- B2 RuSi: DFT (PBEsol) average DOS within approximately ±0.4 eV of the Fermi level 0.163 states/eV per atom
- trigonal Fe2Si [P-3m1], point defect Pd_Fe (next to 2 Fe and 6 Si), 1 in 24: EV93 average DOS within approximately ±0.4 eV of the Fermi level 0.587 states/eV per atom, spin polarization P close to the Fermi level 27.83 %, net spin magnetization integrated over the cell 26.29 μB, largest local magnetic moment (spin contribution) 2.677 μB
- tetragonal HfNi2Si2 [I4/mmm], point defect Cu_Si, 1 in 10: HSE06 hybrid DFT average DOS within approximately ±0.4 eV of the Fermi level 0.404 states/eV per atom
- tetragonal YFeIn5 [P4/mmm], neutral point defect Y_In (12-fold site), 28-atom cell: HSE06 hybrid DFT average DOS within approximately ±0.4 eV of the Fermi level 0.348 states/eV per atom, net spin magnetization integrated over the cell 0.000 μB, largest local magnetic moment (spin contribution) 2.964 μB
- C11b Cr2Al [I4/mmm], point defect Cu_Cr, 1 in 18: OFR2 average DOS within approximately ±0.4 eV of the Fermi level 0.712 states/eV per atom
- Hf6NiSe2 [P31m], neutral Hf vacancy (11-fold site), 27-atom cell: HSE06 hybrid DFT average DOS within approximately ±0.4 eV of the Fermi level 0.472 states/eV per atom
- Sr3Ag3Zn7Ga [P1], close pair: HSE06 hybrid DFT average DOS within approximately ±0.4 eV of the Fermi level 0.363 states/eV per atom
- orthorhombic Ta2Nb3 [Fmmm]: r²SCAN+SOC average DOS within approximately ±0.4 eV of the Fermi level 1.357 states/eV per atom
- monoclinic BaPtP2 [P2/m], neutral point defect V_P, 32-atom cell: vdW-DF2 average DOS within approximately ±0.4 eV of the Fermi level 0.188 states/eV per atom
- orthorhombic Ti3Ir2NiInAl2 [Amm2], neutral point defect Ni_Ir, 27-atom cell: DFT (PBEsol) average DOS within approximately ±0.4 eV of the Fermi level 0.534 states/eV per atom
- Pt3Ni2Al3 [P4mm]: r2SCAN meta-GGA average DOS within approximately ±0.4 eV of the Fermi level 0.493 states/eV per atom
- triclinic Ta2NbB4 [P1]: HSE06 hybrid DFT average DOS within approximately ±0.4 eV of the Fermi level 0.234 states/eV per atom, ΔE_mix vs. Immm Ta3B4 and Immm Nb3B4 -5.723 meV per atom
- monoclinic Zr2WMoC4 [P2/m]: r²SCAN+SOC average DOS within approximately ±0.4 eV of the Fermi level 0.297 states/eV per atom
- rock salt HfN [Fm-3m], point defect Ce_Hf, 1 in 16: TASK average DOS within approximately ±0.4 eV of the Fermi level 0.310 states/eV per atom
- PdZrWSe6, point defect Sb_Se (site 4 of 6) in a sheet, 1 in 18: HSE06 hybrid DFT (remark: doubtful: the cell isn't fully relaxed) average DOS within approximately ±0.4 eV of the Fermi level 0.203 states/eV per atom
- tetragonal LaCu2O4 [I4_1/a], neutral point defect V_Cu, 28-atom cell: r2SCAN meta-GGA average DOS within approximately ±0.4 eV of the Fermi level 0.182 states/eV per atom, spin polarization P close to the Fermi level 27.25 %, net spin magnetization integrated over the cell 0.999 μB, largest local magnetic moment (spin contribution) 0.489 μB